Calculated properties

formula, space group, functional, C33 [GPa], C44 [GPa], νH, longitudinal wave velocity of the polycrystalline aggregate [km/s], vt (polycrystal) [km/s], θD^el [K]
VTa4NbC6, P3m1, GGA-PBEsol, 565.8, 260.3, 0.228, 7.166, 4.254, 638.3